First-principles data

Ir(hfac)(CO) + SiH2Cl2 → IrH(SiHCl2)(hfac)(CO) (gas phase, oxidative addition), hfac: hexafluoroacetylacetonate
functional: collision theory for hard spheres 5 Å across
remark: not checked against measurements; no saddle was found, and the real rate may be far lower; may be far slower at low pressure
log10 k∞ at 100 °C (upper limit, k∞ in cm³ molecule⁻¹ s⁻¹): -9.6
log10 k∞ at 200 °C (upper limit, k∞ in cm³ molecule⁻¹ s⁻¹): -9.6
log10 k∞ at 300 °C (upper limit, k∞ in cm³ molecule⁻¹ s⁻¹): -9.5
log10 k∞ at 400 °C (upper limit, k∞ in cm³ molecule⁻¹ s⁻¹): -9.5

HfSiO4 (I41/amd), Si on Hf's site next to Si on Hf's site, charge -1, spin 1/2, about C1 symmetry, nucleus: O with 2 Si at 1.68 to 1.79 Å and 1 Hf at 2.27 Å, 1.79 Å from the atom with the most spin
functional: HSE06 hybrid DFT
remark: this charge is never the stable one
a_iso(¹⁷O): -33.5 MHz
axial component of the ¹⁷O hyperfine tensor, (A∥ − A_iso)/2: -8.64 MHz
¹⁷O quadrupolar coupling constant CQ: 4.66 MHz
asymmetry parameter of the electric-field-gradient (EFG) tensor: 0.72
local spin population from Voronoi analysis: 0.050 electrons
net s-electron spin within the atom's projector augmented-wave sphere: 0.004 electrons

oxidative addition [Rh(Me-amd)(CO)] + HF → [RhH(Me-amd)F(CO)] in the gas phase, Me-amd: N,N'-dimethylacetamidinate
functional: ωB97M-V//ωB97X-D3(BJ)
Eckart tunnelling factor κ at 100 °C for the highest TS: 1.9
Eckart tunnelling factor κ at 200 °C for the highest TS: 1.5
Eckart tunnelling factor κ at 300 °C for the highest TS: 1.3
Eckart tunnelling factor κ at 400 °C for the highest TS: 1.2

gas-phase abstraction Ni(acac)2 + NH2 → Ni(CH3C(O)CHC(CH2)O)(acac) + NH3, acac: acetylacetonate
functional: PBE0-D3(BJ)//ωB97X-D3(BJ)
remark: the same calculation in ωB97M-V missed its lab check on transition metals' reaction enthalpies; a ground state's spin is unsure
ΔH_rxn at 298 K: -56.7 kJ/mol

Si-N bond breaking by H2O (H3PO4-assisted, aqueous, Si3N4 cluster model Si(OH)3-NHSiF3), 3 extra explicit H2O, [etchant] = 1 M, associative pathway
functional: PBE0-D3(BJ)/SMD//B3LYP-D4
remark: this method missed its lab check
Gibbs energy change ΔG for forming the prereaction complex from the separated reactants at 25 °C: 7.2 kJ/mol
G(TS1) − G(separated reactants) for Si–O bond formation with H transfer at 25 °C: 71.5 kJ/mol
relative Gibbs energy of intermediate 1 (adduct, 25 °C, separated reactants = 0): 58.4 kJ/mol
G_rel of intermediate 2 (adduct, 25 °C, reference: reactants at infinite separation): 47.1 kJ/mol
G_rel of the product complex (25 °C, reference: infinitely separated reactants): -5.1 kJ/mol

gallium and yttrium co-doped zinc blende AlN, 8.33 at.% Ga and 8.33 at.% Y on the cation sublattice, 0 GPa, Al40Ga4Y4N48 quasirandom supercell, single configuration
functional: r²SCAN+rVV10
unit-cell volume per cation site: 22.00 Å³

TaC (Fm-3m), Fe migration by the vacancy mechanism, on Ta's site, paired with a vacancy of Ta, rich limits set by the pure elements or spontaneous vacancies, ignoring other compounds
functional: PBEsol on r²SCAN geometries
remark: the same calculation in r2SCAN missed its lab check; diffusion in real samples may be far faster
Q with thermal equilibrium vacancies (Ta-rich limit): 7.72 eV
Q with thermal equilibrium vacancies (C-rich limit): 7.29 eV

4H-SiC, complex of oxygen in an interstitial position and a silicon antisite on the carbon site, 4H polytype, charge 0, on the C site with 4 Si at 1.89 Å, atom: Si with 1 O at 1.61 Å and 3 Si at 2.11 to 2.14 Å, part of the defect
functional: PBEsol ΔSCF on r²SCAN geometries
remark: such values missed their lab check; the frozen core may make Si's shifts 10 to 20% too large
Si 2p BE shift referenced to the mean over Si sites in the pristine host: -2.05 eV

α-cristobalite SiO2(101) with an F coverage of 4.9 nm⁻², ligand transfer F* + SiHCl(CH3)2 → H* + SiFCl(CH3)2, which hands H to a top Si atom (originally bonded to 3 O and 1 F), 1.63 nm² surface cell
functional: r²SCAN+rVV10
remark: this method missed its lab check on barriers
activation barrier relative to the adsorbed state: 1.75 eV
energy of the transition state relative to the isolated reactants: 1.37 eV
reverse activation energy from the adsorbed products: 1.81 eV
maximum energy climb along the path through desorption, from any state to a later one: 1.75 eV

Ge, carbon in an interstitial position, charge state +1, 1 unpaired electron
functional: HSE06 (partly with r²SCAN force constants) + T-matrix
remark: not checked against measurements; leaves out scattering by the defect's spin or reorientation; rough, as its electronic state depends on the k-points
minimum resonant phonon-scattering frequency, sharp or broad, from the phase shifts δ(ω): 1.8 THz

reaction Ir(hfac)(CO)2(g) + 3/2 HCHO(g) → Ir(s) + 2 CF3CHO(g) + 1/2 C2H4(g) + 7/2 CO(g), hfac: hexafluoroacetylacetonate
functional: r²SCAN+rVV10//rev-vdW-DF2
remark: this method missed its lab check, putting depositions too far uphill
E_elec(products) − E_elec(reactants): 2.96 eV
thermodynamic driving force as ΔG of reaction at 200 °C, each gas at 1 bar: -0.09 eV
thermodynamic driving force as ΔG of reaction at 300 °C, each gas at 1 bar: -0.67 eV
thermodynamic driving force as ΔG of reaction at 400 °C, each gas at 1 bar: -1.25 eV

zero-bias MIM junction of FE Hf0.5Zr0.5O2(001) (Pca2_1) with W(110) on both sides, 8 cation planes thick, ordered alloy, bcc W strained to fit the film, single domain, polarization counted from cubic fluorite, with Ga in place of all the outermost cations and 1/2 O removed for each outermost cation at its top interface, polarized away from the top interface, at the interface that the polarization points away from
functional: r²SCAN+rVV10
remark: not checked against measurements; an interface reacted; the film reconstructed here
number of contacts from film O to electrode W, normalized by interface area: 12.6 per nm²
closest O(film)···W(electrode) contact: 1.84 Å
average O(film)–W(electrode) contact distance: 2.07 Å
number of contacts from film Ga to electrode W, normalized by interface area: 15.1 per nm²
closest Ga(film)···W(electrode) contact: 2.63 Å
average Ga(film)–W(electrode) contact distance: 3.02 Å